loss of CO from Cr(CO)6 to give Cr(CO)5 in the gas phase
functional: B2GP-PLYP-D3(BJ)//ωB97X-D3(BJ)
remark: not checked against measurements
energy required to break the bond at T = 0 K: 2.05 eV

As2Se3 (amorphous), reaction As-As + H2O → As-OH + H-As of one molecule with one As-As bond, min. found across such bonds
functional: r2SCAN on r2SCAN+rVV10 geometries
remark: barely checked against measurements; a learned potential made the glass; probably about 0.2 eV too low, to judge by coupled cluster on molecules; a higher saddle may lie on the way
energy of the transition state with respect to the separated reactants (free molecule and glass): 1.08 eV

diamond-cubic Ge in Fd-3m, Al_Ge–H_i complex, at the measured lattice, charge 0, atom: Al with 1 H at 1.69 Å and 3 Ge at 2.41 to 2.43 Å, part of the defect
functional: PBEsol ΔSCF on r2SCAN geometries
remark: such values missed their lab check, which had only other elements; one k-point can split like atoms by about 0.3 eV
Al 2p core-level shift with respect to Al_Ge in the -1 charge state: 0.69 eV

the reaction MoF5* + Si* → MoF4* + SiF* on Si-terminated Mo3Si(110)
functional: harmonic transition-state theory on r2SCAN+rVV10//rev-vdW-DF2
remark: the same calculation in rev-vdW-DF2 missed its lab check on barriers; a bond is so stretched that an adsorbate may be little more than its pieces; the path may rise further; only an estimate, as no saddle converged
300 °C reverse rate constant per site at unit coverages, log10(k/s⁻¹): -1.9

water-induced Ge–H bond scission in the GeH(GeH3)2–H cluster model of Ge in aqueous media, 1 further explicit water, in pure water, direct path with no adduct
functional: PBE0-D3(BJ)/SMD//B3LYP-D4
remark: this method missed its lab check; ωB97M-V's barriers for Ge and SiGe are far above those from measured etch rates
Gibbs energy of activation at 25 °C taken as the largest increase from the reactants or any preceding minimum: 205.3 kJ mol⁻¹
log10 k (Eyring, per bond, k in s⁻¹, 25 °C, pure water): -23.2

pristine monoclinic HfO2(-111), C atom (bonded to 3 H and N; one of 5 alike) of intact adsorbed HfCp(NMe2)3, at a coverage of 0.76/nm²
functional: HSE06 ΔSCF on r2SCAN+rVV10 geometries
remark: not checked against measurements
C 1s binding energy shift vs. C bound to 3 H and N in HfCp(NMe2)3 vapor: -0.54 eV

anion dissociation (SiHI⁻ → SiH⁻ + I, gas phase)
functional: ωB97M-V//ωB97X-D3(BJ)
remark: not checked against measurements
ΔE_diss(0 K): 3.26 eV

gaseous Ti(OEt)2, name: diethoxotitanium
functional: ωB97M-V without VV10//ωB97X-D3(BJ)
remark: not checked against measurements
static electronic polarizability (αxx + αyy + αzz)/3: 16.8 Å^3